MS1 gives a neutral H interstitial in H3CuZnO3Cl (space group P21/m) (36-atom cell) a net spin magnetization integrated over the cell of 3 Bohr magnetons and a max. atomic spin moment ms of 0.683 Bohr magnetons.
GGA-PBEsol gives Zr5RuFe4 (space group P4/mmm) a ΔHf of -0.31 eV/atom.